Within r²SCAN, LaAl$_3$Ge$_3$ (P6$_3$/mmc, #194) is found to have a theoretical density of 4.50 g/cm³, a formation energy with respect to competing phases of 40 meV atom⁻¹, a cohesive energy (E$_{coh}$) of 4.12 eV atom⁻¹ and an electronic density of states at the Fermi level N(E$_F$) of 0.09 per eV per atom.
Within HSE, KAlTe$_2$ (I4/mcm, #140) is found to have a computed minimum direct energy gap of 2.59 eV, a computed energy gap including spin-orbit interaction of 2.33 eV, a theoretical density of 4.06 g/cm³ and a formation energy with respect to competing phases of 11 meV atom⁻¹.
Within r²SCAN, MgTi$_4$N$_2$ (Cmcm, #63) is found to have a formation enthalpy of -1.02 eV atom⁻¹.
Lu$_{16}$O$_{15}$Se$_8$S(40$\bar{1}$) surface (Cm, #8) was studied in r²SCAN, where its surface energy equals 0.71 J m⁻².
Within r2SCAN+rVV10, NaCuMgTe$_2$ (P3m1, #156) is found to have a computed minimum direct energy gap of 1.35 eV.
Within r²SCAN, NbB (Fm$\bar{3}$m, #225) is found to have a theoretical density of 7.03 g/cm³, a cohesive energy (E$_{coh}$) of 6.99 eV atom⁻¹ and an electronic density of states at the Fermi level N(E$_F$) of 0.195 per eV per atom. Experimentally, NbB (orthorhombic, Cmcm) has a density of 7.6 g/cm³ (calculated from the unit cell).
Within r²SCAN, Mg$_2$ZrIn$_3$ (P4/mmm, #123) is found to have a theoretical density of 6.02 g/cm³, a formation energy with respect to competing phases of 93 meV atom⁻¹, a cohesive energy (E$_{coh}$) of 2.92 eV atom⁻¹ and an electronic density of states at the Fermi level N(E$_F$) of 0.59 per eV per atom.
Within r²SCAN, ZnAl60Si15 (I4) (no spin) is found to have a theoretical density of 2.95 g/cm³, a cohesive energy (E$_{coh}$) of 3.64 eV atom⁻¹ and an electronic density of states at the Fermi level N(E$_F$) of 0.368 per eV per atom.
Within r²SCAN, YRhSn$_2$ (Cmcm, #63) is found to have a formation enthalpy of -0.77 eV atom⁻¹.
The (001) surface of Na2LaCu2Te4 (C2/m) was studied in the study of adsorption in HSE06+D4 (starting from r2SCAN+rVV10's structures), where its ΔE$_{ads}$ of H (HSE06-D4) equals 0.27 eV.
Within the study of a defect (r2SCAN, against HSE06's band edges), an interstitial nickel atom (Ni$_{\mathrm{i}}$) in alpha-Y$_2$TiO$_5$ is found to have a defect formation energy (DFE) with E$_F$ at the center of the band gap, under defect-favoring growth conditions of 1.59 eV and a formation energy of the interstitial with the Fermi level at midgap, referenced to the pure element of 1.59 eV.
Within r²SCAN, TiP-type HfAs(10$\bar{1}$2) surface is found to have a surface energy of 1.41 J m⁻².
Within r²SCAN, a dilute solid solution of copper in Hf$_4$BN$_3$ (Pm$\bar{3}$m, #221) is found to have a dilute heat of solution of Cu of 1.88 eV, an enthalpy of dissolution per Cu atom at saturation of 2.10 eV, a V(cell with one Cu solute) − V(pristine cell) of 7.1 Å^3 and a ΔH$_{sol}$(saturation) − ΔH$_{sol}$(elemental reference) of 0.22 eV.
Within r²SCAN, iridarsenite (IrAs2) (P21/c) is found to have a theoretical density of 10.73 g/cm³, a formation energy with respect to competing phases of -115 meV atom⁻¹ and a cohesive energy (E$_{coh}$) of 4.84 eV atom⁻¹. As measured, it has a density of 10.83 g/cm³ (arsenopyrite, 298 K).
Within r2SCAN+rVV10, orthorhombic BiSbSe$_3$ (Pnma, #62) is found to have a lowest energy change on exchanging the positions of two dissimilar atoms of 0.01 eV.
ZnAl$_2$GeN$_4$(230) surface (Pmn2$_1$, #31) was studied in r2SCAN+rVV10, where its surface energy equals 2.34 J m⁻².
Li$_2$HgSnSe$_4$ (Pc, #7) was studied in DD-r2SCANH with spin-orbit coupling, where its computed electronic band gap equals 2.48 eV. In the lab, Li2HgSnSe4 (Pmn21) shows a band gap of 1.93 eV (single crystal).
LaWN$_3$(01$\bar{1}$2) surface (R3c, #161) was studied in r²SCAN (remark: may be polar), where its surface energy equals 1.70 J m⁻².
HfSb (P2$_1$3, #198) was studied in r²SCAN, where its theoretical density equals 11.29 g/cm³, its formation energy with respect to competing phases equals 12 meV atom⁻¹, its cohesive energy (E$_{coh}$) equals 5.07 eV atom⁻¹ and its electronic density of states at the Fermi level N(E$_F$) equals 0.40 per eV per atom.
Y3Cu2Ga (P-3m1) was studied in r²SCAN, where its incompressibility equals 73 GPa.
K4Hf5O12 (P-3m1) was studied in HSE, where its computed electronic band gap equals 4.79 eV.
Within HSE, BaSnF₆ (R-3, No. 148) is found to have a computed electronic band gap of 7.87 eV.
ScAsTe (Pnma, #62) was studied in r²SCAN, where its formation enthalpy equals -1.10 eV atom⁻¹.
Within RPBE, NaRh$_6$B$_4$(10$\bar{1}$0) surface (P6/mmm, #191) is found to have a DFT (RPBE) adsorption energy for C* of 2.14 eV.